When MgAl2Te4 [P-42m] is calculated with r2SCAN+rVV10, the calculated min. direct gap is 2.04 eV and the calculated Eg (with SOC) is 1.83 eV.
We ran HSE06 hybrid DFT on Li6CaBr8 [Fm-3m] and found that its calculated min. direct gap is 5.99 eV, its calculated Eg (with SOC) is 5.80 eV and its calculated direct band gap with SOC is 5.80 eV.